Q: What does optB88-vdW give for a neutral Ge antisite on the Rh site (GeRh) (5-fold site) in Ge7Rh5 (I4mm, no. 107) (36-atom cell, Ge-rich) (remark: doubtful: it includes the strain energy of another functional's geometry)?
A: The ΔEf is 2.66 eV.